Computed values

[GFN1-xTB (tight binding)] monoclinic MoSi5C6 (space group Cm), phosphorus substituting for carbon (site 6 of 6), sublattice concentration 1/18: D(E) averaged from about 0.4 eV below to about 0.4 eV above EF = 0.171 states/eV per atom
[PBE+U] tetragonal barium iron lead oxide (BaFe2PbO6) (space group P4/mmm): D(E) averaged from about 0.4 eV below to about 0.4 eV above EF = 0.289 states/eV per atom, spin polarisation of the electronic states near the Fermi level = 49.09 %, largest atomic spin magnetic moment = 3.753 μB
[DFT (r2SCAN)] trigonal TaSi2C3 (space group P3m1), neutral antisite tantalum on the silicon sublattice (site 4 of 4), supercell of 48 atoms: D(E) averaged from about 0.4 eV below to about 0.4 eV above EF = 0.172 states/eV per atom
[DFT (r2SCAN)] hexagonal LuThAl6 intermetallic (space group P-6m2): D(E) averaged from about 0.4 eV below to about 0.4 eV above EF = 0.286 states/eV per atom
[DFT-PBEsol] hexagonal lutetium cobalt boride (LuCo3B2) (space group P6/mmm): D(E) averaged from about 0.4 eV below to about 0.4 eV above EF = 0.571 states/eV per atom
[DFT (LDA)] tetragonal Si2CGe (space group P-4m2), phosphorus substituting for germanium, sublattice concentration 1/8: D(E) averaged from about 0.4 eV below to about 0.4 eV above EF = 0.176 states/eV per atom
[DFT-PBEsol] B2 ScRu, niobium substituting for scandium, sublattice concentration 1/16: D(E) averaged from about 0.4 eV below to about 0.4 eV above EF = 0.779 states/eV per atom
[DFT-PBEsol] rhombohedral AgLi5AlSn intermetallic (space group R3m), magnesium substituting for silver, sublattice concentration 1/4: D(E) averaged from about 0.4 eV below to about 0.4 eV above EF = 0.324 states/eV per atom